DFT results

rutile SnO2 (space group P42/mnm), Hf_Sn, charge 0 by r2SCAN (remark: such values missed their lab check, which had only other elements) → initial-state Sn 3d core-level shift (CLS) in binding energy vs. pristine bulk, mean over 2 atoms 3.2 Å from the defect centre 0.00 eV, initial-state Sn 3d core-level shift (CLS) in binding energy vs. pristine bulk, mean over 3 atoms 3.7 Å from the defect centre -0.01 eV
alpha-SnO (space group P4/nmm), In on Sn's site, charge -1 by r2SCAN (remark: such values missed their lab check, which had only other elements) → average initial-state Sn 3d core-level shift (CLS, binding-energy scale) from pristine bulk for 4 atoms in the shell 3.6 Å from the defect center, lower in value of the shell's 2 environments -0.24 eV, initial-state ΔEB(Sn 3d) w.r.t. perfect crystal (avg. of 4 atoms at r = 3.6 Å from defect center, higher-valued of 2 site types at this r) -0.15 eV, initial-state Sn 3d core-level shift (CLS) in binding energy vs. pristine bulk, mean over 3 atoms 3.8 Å from the defect centre -0.23 eV